{"formula": "Cs5CuO2Te", "sg": "P4/mmm, No. 123", "xc": "r²SCAN", "remark": "without LO-TO splitting", "top optical phonon [cm-1]": 611}
{"formula": "SnPtS2Se2", "sg": "Cm, No. 8", "xc": "HSE03", "calculated smallest direct gap [eV]": 1.535}
{"formula": "FrRbKNaOBr2", "sg": "Imm2, No. 44", "xc": "r²SCAN", "mean electron mass [m_e]": 0.35}
{"formula": "Co2NiGe3", "sg": "C2/m, No. 12", "xc": "BEEF-vdW", "energy of formation [eV/atom]": -0.01}